First-principles data

hybrid DFT (HSE06) predicts that Bi2O2ICl (P4/nmm) has a theoretical Eg^dir of 2.83 eV.